| compound | space group | case | theory | remark | calculated widest gap in the density of states around EF [eV] | calculated highest occupied to lowest unoccupied eigenvalue gap [eV] | total spin moment per cell [μB] | largest single-site spin moment (m_max) [μB] |
|---|---|---|---|---|---|---|---|---|
| K2PbZrSe4 | P2/m | Cl substituting for Se (6-fold site), 1 in 16 | revM06 | doubtful: a hybrid seldom loses a moment, so this one has probably kept a false state from its start | 1.797 | 0.000 | 0.000 | 0.000 |